Simulation summary

According to HSEsol, CsAgSiTe$_3$ (Cmcm, orthorhombic) has a computed energy band gap of 1.67 eV.